Simulation summary

crystal  case  functional  remark  result
wet chemical oxidation of the Si-Si bond of Si(OH)3-SiH(SiH3)2 (Si cluster model) with aqueous H2O2  3 further explicit waters, etchant at 1 mol/L, multistep oxidation  ωB97M-V/SMD//B3LYP-D4  this method missed its lab check; in ωB97M-V/SMD it lies below a neighboring minimum, so is no barrier from that side  G_rel of the Si–O bond-forming, H-transfer transition state TS1 (25 °C, zero at separated reactants) 73.1 kJ mol⁻¹
wet-etch reaction in which aqueous NH2O⁻ breaks the Ge-Ge bond of germanium modeled as a GeH2(OH)-GeH3 cluster  3 further explicit waters, etchant at 1 mol/L, associative path  PBE0-D3(BJ)/SMD//B3LYP-D4  this method missed its lab check; no saddle was found, so a constrained structure stands in for it  first transition-state free energy referenced to the reactants at infinite separation (germanium–oxygen bond formation, 25 °C) 28.9 kJ mol⁻¹
SiHF-Si bond along an edge of a ten-atom silicon cage with H caps, as on Si(100), under aqueous H2O2/F⁻ oxidation  3 further explicit waters, etchant at 1 mol/L, its parts already together, multistep oxidation  r2SCAN-D4/SMD//B3LYP-D4  this method missed its lab check; no saddle was found, so a constrained structure stands in for it  first transition-state free energy referenced to the reactants at infinite separation (silicon–oxygen bond formation, 25 °C) 36.9 kJ mol⁻¹
the aqueous oxidation of the Si-Si bond of SiH(SiH3)2-SiH3 (a cluster model of silicon) by HO2⁻  no further explicit waters, etchant at 1 mol/L, multistep oxidation  PBE0-D3(BJ)/SMD//B3LYP-D4  this method missed its lab check; no saddle was found, so a constrained structure stands in for it; in ωB97M-V/SMD it lies below a neighboring minimum, so is no barrier from that side; with so few waters the separated reactants lie too high, so the etchant seems too reactive  first transition-state free energy referenced to the reactants at infinite separation (silicon–oxygen bond formation, 25 °C) 25.0 kJ mol⁻¹